Co$_{3}$MoW$_{2}$ in Pmm2, +2.4% biaxial strain in the (010) plane by r2SCAN -> average volume per atom 13.1 Å^3/atom
CaSnN2 in No. 129 by r2SCAN -> median of the energy distribution of optical transitions 6.008 eV
Al$_{7}$As$_{4}$Sb$_{3}$ in R3 by r2SCAN -> average volume per atom 25.5 Å^3/atom
SrSn2Sb2 in R-3m by HSE06 -> computed electronic band gap 0.00 eV
Mo$_{8}$Nb$_{2}$Ta in C2/m by HLE17 -> electronic density of states near the Fermi level (within about 0.4 eV) 0.620 states/eV per atom
Ag$_{2}$Sb$_{2}$MnSe$_{6}$ in C2/m, on the lattice of Ag2Sb2MnS6 by r2SCAN+rVV10 -> magnetization M 0.38 μB/atom
C$_{8}$H$_{6}$BrN$_{3}$O$_{2}$ in P$\bar{1}$, -2.4% biaxial strain in the (001) plane by HSE06+D3(BJ) -> computed minimum direct energy gap 4.063 eV
CrHfZr$_{4}$N$_{6}$ in C2/m by MACE-MPA-0 (machine-learned potential) (remark: without LO-TO splitting) -> top zone-centre optical mode 674 cm-1